second transition state for Ga–O bond cleavage in Ga(OH)F(H$_{2}$O)-OGa(OH)$_{2}$(H$_{2}$O) (Ga$_{2}$O$_{3}$ cluster model) by H$_{3}$PO$_{4}$ in aqueous solution, 3 further explicit waters, etchant at 1 mol/L, a path on which the metal first binds the new group; at this point: Ga-O breaks / ωB97M-V/SMD//B3LYP-D4 / Wiberg bond index (WBI) for the Ga-O bond to the departing group 0.13 / IAO partial charge of the central Ga 1.45 e / partial charge on the leaving oxygen from intrinsic atomic orbital analysis -0.85 e
second transition state in the aqueous cleavage of the Ga-O bond of Ga(OH)2(H2O)-OIn(OH)2(H2O) (a cluster model of an oxide of In, Ga, Zn or Sn, such as IGZO or ITO) by HCl, 3 further explicit waters, etchant at 1 mol/L, its parts already together, a path on which the metal first binds the new group; at this point: Ga-O breaks / ωB97M-V/SMD//B3LYP-D4 / Wiberg bond index (WBI) for the Ga-O bond to the departing group 0.09 / IAO partial charge of the central Ga 1.19 e / partial charge on the leaving oxygen from intrinsic atomic orbital analysis -0.94 e
first transition state in the aqueous cleavage of the Ga-O bond of Ga(OH)2(H2O)-OIn(OH)2(H2O) (a cluster model of an oxide of In, Ga, Zn or Sn, such as IGZO or ITO) by HF2⁻, 3 further explicit waters, etchant at 1 mol/L, a path on which the metal first binds the new group; at this point: Ga-F forms / ωB97M-V/SMD//B3LYP-D4 / Wiberg bond index (WBI) for the Ga-O bond to the departing group 0.51 / IAO partial charge of the central Ga 1.32 e / partial charge on the leaving oxygen from intrinsic atomic orbital analysis -0.87 e / Wiberg bond index (WBI) for the incipient Ga–F bond 0.18
second transition state in the aqueous cleavage of the Ga-O bond of [Ga(OH)3-OSi(OH)3]⁻ (a cluster model of a silicate of Ga) by H3PO4, 3 further explicit waters, etchant at 1 mol/L, a path on which the metal first binds the new group; at this point: H transfer / ωB97M-V/SMD//B3LYP-D4 / Wiberg bond index (WBI) for the Ga-O bond to the departing group 0.41 / IAO partial charge of the central Ga 1.32 e / partial charge on the leaving oxygen from intrinsic atomic orbital analysis -0.91 e
second intermediate in the aqueous cleavage of the Ga-O bond of [Ga(OH)3-OSi(OH)3]⁻ (a cluster model of a silicate of Ga) by H2O2 (keeping its O-O bond), 3 further explicit waters, etchant at 1 mol/L, a path on which the metal first binds the new group; at this point: with the bond whole and a new group other than water on the metal / ωB97M-V/SMD//B3LYP-D4 / Wiberg bond index (WBI) for the Ga-O bond to the departing group 0.25 / IAO partial charge of the central Ga 1.29 e / partial charge on the leaving oxygen from intrinsic atomic orbital analysis -0.86 e
the second transition state in the aqueous cleavage of the Ga-O bond of GaF2(H2O)-OGa(OH)2(H2O) (a cluster model of Ga2O3) by F⁻, 3 further explicit waters, etchant at 1 mol/L, a path on which the metal first binds the new group; at this point: Ga-O breaks / ωB97M-V/SMD//B3LYP-D4 / Wiberg bond index (WBI) for the Ga-O bond to the departing group 0.09 / IAO partial charge of the central Ga 1.47 e / partial charge on the leaving oxygen from intrinsic atomic orbital analysis -0.89 e
transition state in the aqueous cleavage of the Ga-O bond of Ga(OH)2(H2O)-OSn(OH)3 (a cluster model of an oxide of In, Ga, Zn or Sn, such as IGZO or ITO) by water, 3 further explicit waters, in pure water, hydrolysis; at this point: Ga-O breaks / ωB97M-V/SMD//B3LYP-D4 / Wiberg bond index (WBI) for the Ga-O bond to the departing group 0.19 / IAO partial charge of the central Ga 1.34 e / partial charge on the leaving oxygen from intrinsic atomic orbital analysis -0.85 e
third intermediate in the aqueous cleavage of the Ga-O bond of Ga(OH)2(H2O)-OZn(OH)(H2O)2 (a cluster model of an oxide of In, Ga, Zn or Sn, such as IGZO or ITO) by oxalic acid, 3 further explicit waters, etchant at 1 mol/L, a path on which the metal first binds the new group; at this point: with the bond whole and a new group other than water on the metal / ωB97M-V/SMD//B3LYP-D4 / Wiberg bond index (WBI) for the Ga-O bond to the departing group 0.31 / IAO partial charge of the central Ga 1.35 e / partial charge on the leaving oxygen from intrinsic atomic orbital analysis -0.76 e